Simulation summary

crystal & space group & method & g(E_F) [per eV per atom] \\
\hline
BaIn6 & P4/nbm & r2SCAN meta-GGA & 0.27 \\
rhombohedral In₂Pt₉La & R-3m, rhombohedral & r2SCAN meta-GGA & 0.50 \\
La2PdGa3 & Fmmm & r2SCAN meta-GGA & 0.69 \\
RhBi2 & P-1 & r2SCAN+rVV10 & 0.18 \\
Gd4Sb3 & I-43d & r2SCAN+rVV10 & 0.15 \\
orthorhombic Ag₆MnMg₅ & Immm, orthorhombic & r2SCAN meta-GGA & 0.30 \\
tetragonal Ni₉MoSi₂ & P4/mmm, tetragonal & r2SCAN meta-GGA & 0.70 \\
cubic GaLa & Pm-3m, cubic & r2SCAN meta-GGA & 0.41 \\